We ran DFT-r2SCAN on Ti5Rh6Ge (P2/m) and found that its density of states at the Fermi level is 0.35 per eV per atom.
We ran DFT-r2SCAN on cubic WZn$_{6}$ (Fm-3m) and found that its C11 is 163 GPa, its C12 is 91.9 GPa and its C44 is 81.3 GPa.
When monoclinic NaCrP$_{2}$S$_{6}$ (P2$_{1}$/c) is calculated with DFT-r2SCAN, the minimum phosphorus–sulfur bond distance d$_{min}$ is 1.96 Å, the minimum chromium–sulfur bond distance d$_{min}$ is 2.41 Å and the minimum sodium–sulfur bond distance d$_{min}$ is 2.88 Å.
When tetragonal WPd$_{2}$ (I4/mmm) is calculated with DFT-r2SCAN, the C11 is 421 GPa, the C12 is 107 GPa, the C13 is 165 GPa, the C33 is 330 GPa, the C44 is 112 GPa and the C66 is 47.2 GPa.